First-principles data

Crystal, Method, Remark, Result
Pnma YScO3(100) on Pm-3m SrTiO3(110), r²SCAN+rVV10 with HSE06 band edges, -, valence band step from SrTiO3 to YScO3 -0.236 eV; conduction band step from SrTiO3 to YScO3 2.73 eV
"rhombohedral Al2O3 (0001) with an orthorhombic Sr2Si (010) overlayer, fit 2", r²SCAN+rVV10 with HSE06 band edges, -, valence band step from Al2O3 to Sr2Si 5.96 eV; conduction band step from Al2O3 to Sr2Si -1.45 eV
tetragonal K2HgO2 (001) with a trigonal MgBr2 (0001) overlayer, r²SCAN+rVV10 with HSE06 band edges, -, valence band step from K2HgO2 to MgBr2 -3.83 eV; conduction band step from K2HgO2 to MgBr2 -1.65 eV
"ε-GaSe (0001) with a cubic ZnS (111)B overlayer, fit 2", r²SCAN+rVV10 with HSE06 band edges, -, valence band step from GaSe to ZnS 0.00416 eV; conduction band step from GaSe to ZnS 1.63 eV
rhombohedral Ba3Nb2O8 (01-12) with a tetragonal BaTiO3 (100) overlayer, r²SCAN+rVV10 with HSE06 band edges, -, valence band step from Ba3Nb2O8 to BaTiO3 0.776 eV; conduction band step from Ba3Nb2O8 to BaTiO3 -2.13 eV
rock-salt MgO (100) with a trigonal CaO2H2 (0001) overlayer, r²SCAN+rVV10 with HSE06 band edges, -, valence band step from MgO to CaO2H2 -0.796 eV; conduction band step from MgO to CaO2H2 -1.35 eV
cubic ZrOS (110) with a rock-salt LiF (100) overlayer, r²SCAN+rVV10 with HSE06 band edges, -, valence band step from ZrOS to LiF -4.06 eV; conduction band step from ZrOS to LiF 4.31 eV
Pnma GdGaO3(001) on Fd-3m Si(110), r²SCAN+rVV10 with HSE06 band edges, 4f levels left out, valence band step from Si to GdGaO3 -3.86 eV; conduction band step from Si to GdGaO3 0.847 eV
cubic CsPbCl3 (110) with an antifluorite K2Te (110) overlayer, r²SCAN+rVV10 with HSE06 band edges, -, valence band step from CsPbCl3 to K2Te 0.393 eV; conduction band step from CsPbCl3 to K2Te 1.62 eV
R-3m KNdS2(10-14) on Fm-3m PbS(100), r²SCAN+rVV10 with HSE06 band edges, 4f levels left out, valence band step from PbS to KNdS2 -1.59 eV; conduction band step from PbS to KNdS2 1.04 eV
4H SiC (11-20) with a β-TeO3 (01-12) overlayer, r²SCAN+rVV10 with HSE06 band edges, -, valence band step from SiC to TeO3 -1.86 eV; conduction band step from SiC to TeO3 -1.86 eV
pyroxene-type BiGaO3 (100) with an orthorhombic Si2N2O (110) overlayer, r²SCAN+rVV10 with HSE06 band edges, -, valence band step from BiGaO3 to Si2N2O -0.503 eV; conduction band step from BiGaO3 to Si2N2O 3.21 eV
rhombohedral Cs2O (0001) with a hexagonal BeO (11-20) overlayer, r²SCAN+rVV10 with HSE06 band edges, -, valence band step from Cs2O to BeO -6.01 eV; conduction band step from Cs2O to BeO 1.32 eV
P213 RuSi(110) on F-43m GaAs(110), r²SCAN+rVV10 with HSE06 band edges, -, valence band step from GaAs to RuSi 0.590 eV; conduction band step from GaAs to RuSi -0.0193 eV
"cubic RbGeI3 (110) with a cubic NaBr (110) overlayer, fit 2", r²SCAN+rVV10 with HSE06 band edges, -, valence band step from RbGeI3 to NaBr -2.15 eV; conduction band step from RbGeI3 to NaBr 2.83 eV
I-42m Cu2CdSnTe4(001) on Fm-3m PbS(100), r²SCAN+rVV10 with HSE06 band edges, -, valence band step from PbS to Cu2CdSnTe4 0.346 eV; conduction band step from PbS to Cu2CdSnTe4 0.415 eV